Simulation summary

r2SCAN+U+rVV10 gives monoclinic Cl₈FeOs (C2/c, no. 15) a D_calc of 3.70 g/cm³ and a ΔE vs. competing phases of -3 meV/atom.
Experiment gives BeSO4 (I-4) a density of 2.443 g/cm³ (tetragonal, 298 K). PBE gives BeSO4 (I-4) a D_calc of 2.36 g/cm³, a ΔE vs. competing phases of -190 meV/atom and a cohesive energy (E_coh) of 5.03 eV/atom.
r2SCAN+U predicts that tetragonal BiCrO₄ (I4₁/a, no. 88) has a D_calc of 7.13 g/cm³, a ΔE vs. competing phases of 62 meV/atom and a density of states at the Fermi level of 0.06 per eV per atom.
r2SCAN gives orthorhombic Cs₂LiO₄P (Cmc2₁, no. 36) a D_calc of 4.31 g/cm³, a ΔE vs. competing phases of -20 meV/atom and a cohesive energy (E_coh) of 4.66 eV/atom.
r2SCAN gives orthorhombic Ba₂CaO₇Zr₂ (Cmc2₁, no. 36) a D_calc of 5.50 g/cm³, a ΔE vs. competing phases of 99 meV/atom and a cohesive energy (E_coh) of 6.55 eV/atom.
r2SCAN predicts that Sc2Pb (Pnma) has a D_calc of 6.91 g/cm³, a ΔE vs. competing phases of 47 meV/atom, a cohesive energy (E_coh) of 4.11 eV/atom and a density of states at the Fermi level of 0.58 per eV per atom.
PBE gives PdGa (Pm-3m) a D_calc of 9.68 g/cm³, a cohesive energy (E_coh) of 3.73 eV/atom and a density of states at the Fermi level of 0.32 per eV per atom.
PBE predicts that ZrOsSi (P-62m) has a D_calc of 10.64 g/cm³, a ΔE vs. competing phases of 11 meV/atom, a cohesive energy (E_coh) of 7.23 eV/atom and a density of states at the Fermi level of 0.48 per eV per atom.